Calculated properties

Pb5CdSeTe5 [P3m1], on the lattice of Pb5ZnSeTe5 by TASK => theoretical lowest direct bandgap 1.812 eV
Ir3Cd7 [Im-3m], -1% biaxial strain in the (111) plane by CHGNet 0.3.0 (machine-learned potential) => average volume per atom 20.8 Å3/atom